DFT results

1. cubic SiC (F$\bar{4}$3m, #216), Ti_Si at the Si core of the Lomer edge dislocation, Burgers vector 1/2⟨110⟩, line along ⟨110⟩, glide plane (001), core structure: 5/7 ring, one defect per 12.3 Å of line: HSE06 on r2SCAN geometries (remark: the same calculation in r2SCAN missed its lab check in Si; the crystal between the cell's cores is strongly sheared) defect–dislocation binding energy for q = 0, positive for attraction 1.27 eV